Computed values

zincblende GaAs, O substitutional on As adjacent to a Ga-on-As antisite, charge +1, C1 symmetry, local vibrational mode: the highest of 2 / r2SCAN (remark: the ground state's spin is unsure; the cell may be too small) / share of the mode's kinetic energy (on the defect's O) 0.92 / share of the mode's kinetic energy (on a Ga 1.98 Å from the defect's O) 0.03 / share of the mode's kinetic energy (on a Ga 1.99 Å from the defect's O) 0.03 / angle of the motion from a ⟨110⟩ direction (for the defect's O) 20 degrees
molybdenite (MoS2) (P6_3/mmc), Nb substitutional on Mo adjacent to a N substitutional on S, 2H polytype, at the measured lattice, charge -1, Cs symmetry, local vibrational mode: the 3rd highest of 4 / r2SCAN / share of the mode's kinetic energy (on the defect's N) 0.92 / share of the mode's kinetic energy (on a Mo 2.01 Å from the defect's N) 0.02 / share of the mode's kinetic energy (on a Mo 2.00 Å from the defect's N) 0.02 / angle of the motion from the c axis (for the defect's N) 89 degrees
α-quartz GeO2 (P3121), F on O's site next to Si on Ge's site, charge +1, C1 symmetry, local vibrational mode: the 7th highest of 9, in a phonon gap / r2SCAN / share of the mode's kinetic energy (on the defect's F) 0.04 / share of the mode's kinetic energy (on an O 1.62 Å from the defect's Si, the 3rd highest in share of 3 such) 0.03 / share of the mode's kinetic energy (on an O 3.14 Å from the defect's F) 0.03
wurtzite GaN, Li interstitial adjacent to a B substitutional on Ga, charge +1, Cs symmetry, local vibrational mode: the 4th highest of 9, mostly of atoms other than the defect's Li and B, in a phonon gap / r2SCAN / share of the mode's kinetic energy (on an N 1.67 Å from the defect's B) 0.36 / share of the mode's kinetic energy (on an N 1.69 Å from the defect's B) 0.30 / share of the mode's kinetic energy (on the defect's B) 0.07 / share of the mode's kinetic energy (on an N 1.58 Å from the defect's B) 0.06 / share of the mode's kinetic energy (on an N 1.79 Å from the defect's B) 0.04 / share of the mode's kinetic energy (on an N 2.04 Å from the defect's Li) 0.03
cubic Y2O3 (Ia-3), Zr on Y's site next to interstitial H, charge 0, C1 symmetry, local vibrational mode: the 3rd highest of 3 / r2SCAN / share of the mode's kinetic energy (on the defect's H) 0.93 / angle of the motion from a ⟨111⟩ direction (for the defect's H) 4 degrees
cubic BAs (F-43m), C substitutional on As adjacent to a C substitutional on As, charge 0, Cs symmetry, local vibrational mode: the highest of 12 found about its light atoms, mainly a stretch of B-C / r2SCAN (remark: the structure may be metastable in r2SCAN; further local modes may be missing) / share of the mode's kinetic energy (on the defect's C with the shorter distance to its nearest B) 0.55 / share of the mode's kinetic energy (on a B 1.59 Å from the defect's C) 0.42 / angle of the motion from a ⟨111⟩ direction (for the defect's C with the shorter distance to its nearest B) 20 degrees
monoclinic HfO2, S substitutional on O adjacent to a Ca substitutional on Hf, charge +4, at a 3-fold site of O, C1 symmetry, local vibrational mode: the 2nd highest of 3 / r2SCAN (remark: the structure may be metastable in r2SCAN) / share of the mode's kinetic energy (on an O 1.57 Å from the defect's S, the higher in share of 2 such) 0.41 / share of the mode's kinetic energy (on the defect's S) 0.23 / share of the mode's kinetic energy (on an O 1.57 Å from the defect's S, the lower in share of 2 such) 0.22
4H-SiC (P63mc), C on Si's site next to C on Si's site, 4H polytype, charge +1, C1 symmetry, local vibrational mode: the highest of 5 / r2SCAN (remark: may lie within the host's longitudinal optical band) / share of the mode's kinetic energy (on the defect's C with the shorter distance to its nearest C) 0.54 / share of the mode's kinetic energy (on a C 1.53 Å from the defect's C, the higher in share of 2 such) 0.15 / share of the mode's kinetic energy (on a C 1.53 Å from the defect's C, the lower in share of 2 such) 0.11 / share of the mode's kinetic energy (on a C 1.54 Å from the defect's C) 0.06 / angle of the motion from the c axis (for the defect's C with the shorter distance to its nearest C) 81 degrees